First-principles data

According to r²SCAN+SOC, SrCa2Au3 (110) (P4/mmm) (film thickness 5.1 Å) (remark: doubtful: it includes the strain energy of another functional's geometry) has a specific surface energy of 0.64 J/m2. According to sX-LDA, the (100) surface of Pb2SnS3 (Imm2) (8.3 Å film) (remark: doubtful: it includes the strain energy of another functional's geometry) has a specific surface energy of 0.36 J/m2. At the PBEsol level, TiSi2-type RuAl2 (010) (film thickness 8.0 Å) shows a specific surface energy of 2.62 J/m2. At the HSE06 level, the (001) surface of TiVSi4 (C2/m) (7.1 Å film) (remark: doubtful: it includes the strain energy of another functional's geometry) shows a specific surface energy of 1.52 J/m2. According to MACE-MPA-0 (machine-learned potential), inverse Heusler Mn2FeAl (110) (film thickness 6.0 Å) has a specific surface energy of 2.06 J/m2. According to PET-OMat-S (machine-learned potential), WCr8 (110) (I4/mmm) (film thickness 18.2 Å) has a specific surface energy of 3.20 J/m2. At the r²SCAN+rVV10 level, the (100) surface of FePtNi2 (I-4m2) (5.4 Å film) shows a specific surface energy of 2.77 J/m2. According to HSE06, BaPt2CuGa4 (10-10) (R-3m) (film thickness 3.7 Å) (remark: doubtful: it includes the strain energy of another functional's geometry) has a specific surface energy of 0.99 J/m2. At the HSE06 level, scheelite LuPO4 (001) (film thickness 5.5 Å) shows a specific surface energy of 0.72 J/m2. According to TM, the (100) surface of Co3Pd (I4/mmm) (3.6 Å film) (remark: doubtful: it includes the strain energy of another functional's geometry) has a specific surface energy of 2.54 J/m2. According to HSE06, the (100) surface of Nb2PdSi2 (P4/mbm) (15.9 Å film) (remark: doubtful: it includes the strain energy of another functional's geometry) has a specific surface energy of 2.57 J/m2. At the LDA level, Ti3MoC3 (001) (Cmcm) (film thickness 8.6 Å) (remark: doubtful: it includes the strain energy of another functional's geometry) shows a specific surface energy of 2.16 J/m2. At the HSE06 level, BaCrS3 (10-10) (P63/mmc) (film thickness 17.1 Å) (remark: doubtful: it includes the strain energy of another functional's geometry) shows a specific surface energy of 0.22 J/m2. At the HSE06 level, the (010) surface of NbTi5C6 (C2/m) (4.6 Å film) (remark: doubtful: it includes the strain energy of another functional's geometry) shows a specific surface energy of 4.10 J/m2. According to r²SCAN+rVV10, the (010) surface of SnGe4Te5 (Cm) (6.3 Å film) (remark: doubtful: it includes the strain energy of another functional's geometry) has a specific surface energy of 0.49 J/m2. At the SevenNet-0 (machine-learned potential) level, MoSi2-type OsAl2 (110) (film thickness 8.9 Å) shows a specific surface energy of 1.75 J/m2. At the r2SCAN level, Tl2PdHgCl6 (010) (C2/m) (film thickness 10.2 Å) shows a specific surface energy of 0.21 J/m2. According to PBEsol, Li2ZnGeO4 (110) (Pmn21) (film thickness 8.2 Å) has a specific surface energy of 0.74 J/m2. According to PET-OMat-S (machine-learned potential), the (11-20) surface of Co6Pd (R-3m) (5.0 Å film) has a specific surface energy of 2.12 J/m2. At the MACE-MPA-0 (machine-learned potential) level, the (11-20) surface of CdInPSe (R3m) (6.3 Å film) shows a specific surface energy of 0.42 J/m2. According to r2SCAN, the (001) surface of TaNi4P2 (P42/mnm) (5.2 Å film) has a specific surface energy of 2.14 J/m2. At the HISS level, the (100) surface of RuNbO4 (P-421m) (9.6 Å film) (remark: doubtful: it includes the strain energy of another functional's geometry) shows a specific surface energy of 1.09 J/m2. At the HSE06 level, HfTi2N (100) (Cmmm) (film thickness 9.1 Å) (remark: doubtful: it includes the strain energy of another functional's geometry) shows a specific surface energy of 2.07 J/m2. At the HSE06 level, the (10-10) surface of Sc2Ni3Si (P63/mmc) (4.3 Å film) (remark: doubtful: it includes the strain energy of another functional's geometry) shows a specific surface energy of 1.78 J/m2. At the r2SCAN level, the (110) surface of K2NaCrF6 (Fm-3m) (5.8 Å film) shows a specific surface energy of 0.53 J/m2. According to PET-OMAD-S (machine-learned potential), Au5Cu6Zn (001) (Immm) (film thickness 5.9 Å) has a specific surface energy of 1.36 J/m2. According to MACE-MPA-0 (machine-learned potential), the (111) surface of Pd (Fm-3m) (17.9 Å film) has a specific surface energy of 1.35 J/m2. Experiment gives Pd (fcc, Fm-3m) a mean surface energy of 2.1 J/m². According to HSE06, Sr2CdO3 (010) (Immm) (film thickness 10.1 Å) has a specific surface energy of 0.52 J/m2. At the GAM level, Ti2Ni2Sn (100) (P42/mnm) (film thickness 6.7 Å) (remark: doubtful: it includes the strain energy of another functional's geometry) shows a specific surface energy of 2.16 J/m2. According to r²SCAN+SOC, the (10-10) surface of Ti3TaSn2 (P-3m1) (4.0 Å film) (remark: doubtful: it includes the strain energy of another functional's geometry) has a specific surface energy of 1.76 J/m2. According to r2SCAN, BaSrPt2Ga2 (11-20) (P-3m1) (film thickness 10.9 Å) has a specific surface energy of 0.85 J/m2. At the PBEsol level, RhAu2Zn3 (110) (P4/mmm) (film thickness 4.3 Å) shows a specific surface energy of 1.34 J/m2.